{"compound": "O vacancy near the interface of SiO2 on Si3N4 (model 2)", "system": "a-SiO2 side, 1.3 Å from interface 1, site with 2 Si nearest neighbors", "method": "HSE06", "remark": "one site in one model", "net spin moment of the cell at charge -1 [μ_B]": 1, "closest Si–Si distance across the vacancy at charge -1 [Å]": 2.54, "maximum Hirshfeld spin moment on a single atom (Si), charge state -1 [μ_B]": 0.59}
{"compound": "H at an O vacancy near the interface of SiO2 with relaxed Si0.25Ge0.75(001)", "system": "z = 0.0 Å into amorphous SiO2, with z = 0 at interface 1", "method": "r2SCAN", "remark": "one site in one model; not checked against measurements", "passivation reaction energy relative to H2 molecules, with the Fermi level at Si0.25Ge0.75 midgap (negative if exothermic) [eV]": 0.80}
{"compound": "trigonal Pd2Al3", "space_group": "P-3m1, trigonal", "system": "unsupported 0.44-nm-thick nanosheet with (10-10) faces, made, 4 atomic layers, Al-terminated on both sides, T = 300 K, transport along [0001]", "method": "r2SCAN", "remark": "not checked against measurements; very sensitive to the Fermi level", "Sharvin conductance per unit width [G₀/nm]": 1.09, "area-normalized ballistic conductance [×10¹⁵ S/m²]": 0.193, "ratio of ballistic conductance per cross-sectional area to that of the bulk": 0.444, "conductivity ratio σ/σ_bulk assuming equal, constant relaxation times": 0.217}
{"compound": "aqueous Al(NH2)2(NH3)-NHAl(NH2)2(NH3) + OH⁻ reaction (Al–N cleavage, AlN cluster model)", "system": "hydrolysis reaction, 3 additional explicit waters, etchant concentration 1 mol/L", "method": "ωB97M-V/SMD//B3LYP-D4", "remark": "this method missed its lab check; a structure keeps a stray imaginary mode; includes the metal's uptake of water; the metal may hold too few waters; forms with a further bridge, which can be much lower, were left out", "E_elec(RC) rel. to isolated reactants [kJ mol⁻¹]": -229.0}
{"compound": "α-quartz SiO2", "system": "Ga replacing Si neighboring Al replacing Si, charge -1, spin 1/2, about C1 symmetry, nucleus: Al with 4 O at 1.70 to 1.82 Å, part of the defect, 1.82 Å from the atom with the most spin", "method": "PBEsol on HSE06 geometries", "remark": "the isotropic part lacks core polarization", "isotropic ²⁷Al HFCC [MHz]": -25.9, "b(²⁷Al) = (A_∥ − A_iso)/2 [MHz]": 0.88}
{"compound": "bare Rh(111)", "system": "ordered monolayer of the thiol C11H24S (R-SH → RS* + ½ H2, R = undecyl), 4.6 molecules per nm², 2 per cell", "method": "rev-vdW-DF2", "remark": "this kind of calculation missed its lab check", "monolayer thickness (top atom of the uncoated surface to top atom of the molecules, excluding H) [Å]": 13.1}
{"compound": "gaseous Se(OH)", "system": "name: hydroxoselenium", "method": "binary-encounter-Bethe (BEB) theory on G0W0 levels//ωB97X-D3(BJ)", "remark": "not checked against measurements", "position of the maximum in the electron ionisation cross-section [eV]": 69}
{"compound": "a-Al2O3 with OH coverage of 7.2 nm⁻²", "system": "C atom (in a molecule with no bond to the surface; bonded to 2 F and C; one of 2 alike) of intact adsorbed hexafluorobutadiene, surface concentration Γ = 0.90 nm⁻²", "method": "HSE06 ΔSCF on r²SCAN+rVV10 geometries", "remark": "its lab check passed, but had no case like this; one small patch, and a learned potential made the glass; the surface is metastable, as it has a lower form", "C 1s core ionization energy (relative to the vacuum level of the surface with no adsorbate, calibrated using one experimental peak) [eV]": 295.36}